Crystal & Symmetry & System & Method & Remark & Result \\
\hline
AgBC$_4$N$_4$ & P-43m, cubic & rhenium-for-silver substitution, site fraction 1/4 & DFT-LDA & - & net spin moment of the cell 2 μB; largest spin moment on one atom 0.982 μB \\
4H-ZnS & - & rhodium-for-zinc substitution (site 2 of 2), site fraction 1/16 & GGA-PBEsol & doubtful: the moment doesn't fit the electron count, so bands are partly filled on this k-mesh & net spin moment of the cell 1.875 μB; largest spin moment on one atom 0.938 μB \\
GaAlSe3 & - & Sn substituting for Ga in a sheet, 1 in 6 & rev-vdW-DF2 & - & net spin moment of the cell 1 μB; largest spin moment on one atom 0.159 μB \\
SrBPO$_5$ & P3$_1$, trigonal & silicon-for-phosphorus substitution, site fraction 1/9 & r²SCAN & - & net spin moment of the cell 1 μB; largest spin moment on one atom 0.176 μB \\
HfTe$_5$ & Cmcm, orthorhombic & tungsten-for-hafnium substitution, site fraction 1/6 & GGA-PBEsol & doubtful: the moment doesn't fit the electron count, so bands are partly filled on this k-mesh & net spin moment of the cell 0.783 μB; largest spin moment on one atom 0.687 μB \\
Al$_2$PAs & P-4m2, tetragonal & neutral arsenic monovacancy, 32-site supercell & r²SCAN & - & net spin moment of the cell 0.999 μB; largest spin moment on one atom 0.044 μB \\
ZrSe$_3$ & P2$_1$/m, monoclinic & iridium-for-selenium substitution (site 3 of 3), site fraction 1/24 & GGA-PBEsol & doubtful: the smearing may have much effect on the result & net spin moment of the cell 0.000 μB; largest spin moment on one atom 0.000 μB \\
Cd7Se3Te4 & R3m & Sb substituting for Se (site 1 of 3), 1 in 9 & r²SCAN & doubtful: the moment doesn't fit the electron count, so bands are partly filled on this k-mesh & net spin moment of the cell 0.556 μB; largest spin moment on one atom 0.124 μB \\
tetragonal SrHfO$_3$ & - & manganese-for-hafnium substitution, site fraction 1/6 & GGA-PBEsol & - & net spin moment of the cell 3 μB; largest spin moment on one atom 2.504 μB \\
Ni3V2O8 & Cmce & Al substituting for V, 1 in 4 & GGA-PBEsol & - & net spin moment of the cell 10 μB; largest spin moment on one atom 1.450 μB \\
KAgCl$_3$ & C2/c, monoclinic & neutral chlorine monovacancy (2-fold site), 30-site supercell & vdW-DF & doubtful & net spin moment of the cell 1 μB \\
Ba$_3$SrNb$_2$O$_9$ & P-3m1, trigonal & rhenium-for-niobium substitution, doped with 16.7% rhenium & MGGAC & - & net spin moment of the cell 2.019 μB; largest spin moment on one atom 1.460 μB \\
CaWO4 & I41/a & V substituting for Ca, 1 in 8 & GGA-PBEsol & - & net spin moment of the cell 3 μB; largest spin moment on one atom 2.116 μB \\
Na$_2$AgPO$_4$ & I-42m, tetragonal & neutral phosphorus monovacancy, 32-site supercell & mBEEF & - & net spin moment of the cell 1 μB; largest spin moment on one atom 0.324 μB \\
Ca$_2$PbI$_6$ & R-3m, rhombohedral & neutral iodine monovacancy (site 3 of 3), 36-site supercell & vdW-DF-cx & - & net spin moment of the cell 1 μB; largest spin moment on one atom 0.240 μB \\
C & R-3m & P substituting for C (site 1 of 2), 1 in 64 & DFT-LDA & doubtful: the moment doesn't fit the electron count, so bands are partly filled on this k-mesh & net spin moment of the cell 0.555 μB; largest spin moment on one atom 0.055 μB \\
Cs4Cu2SbBi & Amm2 & neutral Sb vacancy, 32-atom cell & r²SCAN & - & net spin moment of the cell 1 μB; largest spin moment on one atom 0.034 μB \\
thortveitite-type In$_2$Ge$_2$O$_7$ & C2/m, monoclinic & beryllium-for-indium substitution, site fraction 1/6 & r2SCAN+rVV10 & - & net spin moment of the cell 1 μB; largest spin moment on one atom 0.151 μB \\
Bi$_2$Se$_3$O$_{10}$ & C2/c, monoclinic & lead-for-bismuth substitution, site fraction 1/4 & LAK & - & net spin moment of the cell 1 μB; largest spin moment on one atom 0.283 μB \\
SrGa2B2O7 & R32 & Ge substituting for B, 1 in 8 & DFT-LDA & - & net spin moment of the cell 1 μB; largest spin moment on one atom 0.528 μB \\
Zr$_3$HfO$_8$ & Pmm2, orthorhombic & nitrogen-for-oxygen substitution (site 1 of 6), doped with 12.5% nitrogen & MS2 & - & net spin moment of the cell 1 μB; largest spin moment on one atom 0.543 μB \\
RbLiCl$_2$ & Cmcm, orthorhombic & sulfur-for-chlorine substitution (4-fold site), site fraction 1/24 & r2SCAN+rVV10 & - & net spin moment of the cell 1 μB; largest spin moment on one atom 0.655 μB \\
thortveitite-type In$_2$Si$_2$O$_7$ & - & mercury-for-indium substitution, site fraction 1/6 & r²SCAN & - & net spin moment of the cell 1 μB; largest spin moment on one atom 0.208 μB \\
La$_2$OSeF$_2$ & R-3m, rhombohedral & bismuth-for-selenium substitution, doped with 16.7% bismuth & r²SCAN & - & net spin moment of the cell 1 μB; largest spin moment on one atom 0.491 μB \\
Li$_3$CeSb$_2$ & P-3m1, trigonal & cadmium-for-lithium substitution (7-fold site), site fraction 1/27 & GGA-PBEsol & doubtful: the moment doesn't fit the electron count, so bands are partly filled on this k-mesh & net spin moment of the cell 8.665 μB; largest spin moment on one atom 0.912 μB \\
Ag$_2$HgSiS$_3$Se & Cm, monoclinic & iron-for-silicon substitution, site fraction 1/4 & r²SCAN & doubtful: the moment doesn't fit the electron count, so bands are partly filled on this k-mesh & net spin moment of the cell 4.335 μB; largest spin moment on one atom 3.523 μB \\
rinneite K$_3$NaFeCl$_6$ & - & rubidium-for-potassium substitution, site fraction 1/12 & HSE & - & net spin moment of the cell 16 μB; largest spin moment on one atom 3.693 μB \\
ScCrO3 & Pnma & neutral O vacancy (site 2 of 2), 40-atom cell & GGA-PBEsol & not the ground state & net spin moment of the cell 24 μB; largest spin moment on one atom 2.467 μB \\
WN$_2$ & Fd-3m, cubic & niobium-for-tungsten substitution, site fraction 1/8 & r²SCAN & doubtful & net spin moment of the cell 0.184 μB; largest spin moment on one atom 0.019 μB \\
Al$_5$P$_2$Sb$_3$ & R3m, rhombohedral & neutral antimony monovacancy (site 1 of 3), 70-site supercell & GGA-PBEsol & doubtful: the moment doesn't fit the electron count, so bands are partly filled on this k-mesh & net spin moment of the cell 0.750 μB; largest spin moment on one atom 0.054 μB \\
ZrPt2S2Se4 & Cm & Sb substituting for S (next to 1 Pt and 2 Zr), 8.33% Sb & r2SCAN0 & - & net spin moment of the cell 1 μB; largest spin moment on one atom 0.322 μB \\
CdGa$_2$SiO$_6$ & P-3m1, trigonal & neutral gallium monovacancy, 40-site supercell & r2SCAN+D3(BJ)-ATM & - & net spin moment of the cell 3 μB; largest spin moment on one atom 0.815 μB \\